Calculated properties

ScTaP2 (R-3m)
functional: TM
volume: 16.8 Å³ per atom

CuSnCl6 (R-3, no. 148)
functional: DFT-PBEsol
volume: 22.3 Å³ per atom

Au3Ag2 (C2/m, no. 12), P = 8 GPa
functional: MACE-MPA-0 (machine-learned potential)
volume: 16.9 Å³ per atom

TiNbSnC (P-3m1)
functional: DFT-PBEsol
volume: 15.1 Å³ per atom